Computed values

| compound | symmetry | system | theory | result |
|---|---|---|---|---|
| AgAl5Ti2 | P2, #3 | W at the Ti position (site 2 of 2), 25% W | DFT-PBEsol | density of states N(E) averaged over approximately EF ± 0.4 eV 0.641 states/eV per atom |
| Al4Li9 | C2/m, #12 | (001) surface, 5.2 Å film | r2SCAN+D3(BJ) | density of states N(E) averaged over approximately EF ± 0.2 eV 0.292 states/eV per atom |
| GaIn2S4 | P3m1, #156 | freestanding sheet, 1 layer | DFT (LDA) | heat of formation -0.60 eV per atom |
| rock-salt BiLu | Fm-3m, #225 | (001) surface, 6.2 Å film | DFT-PBE | mean nearest-neighbour distance 3.099 Å; separation of the film's two opposite outermost atomic planes 3.656 Å; minimum interatomic distance 3.099 Å |
| Ge5Si | P3m1, #156 | - | PET-OMat-S (machine-learned potential) | volume 23.2 Å^3/atom |
| MgCdTe2 | P3m1 | - | DFT (LDA) | a-axis length 4.528 Å; c-axis lattice parameter 7.394 Å |
| Al5GaN6 | P31m, #157 | C at the N position (site 3 of 3), 5.56% C | revPBE | total spin magnetic moment of the cell 1 Bohr magnetons; largest single-site spin moment (m_max) 0.485 Bohr magnetons |
| S3SeTeZn5 | Imm2, #44 | - | PET-OMAD-S+D3(BJ) (machine-learned potential) | compression modulus 73 GPa |